Computed values

Within DFT (r2SCAN), Bi₂Se₂ICl (No. 31) is found to have a formation energy of -0.6 eV per atom.
Within hybrid DFT (HSE06), the CsZnInP₂ (0 1 0) surface (No. 12) (film 8.3 angstroms in thickness) is found to have an electron affinity of 2.7 eV.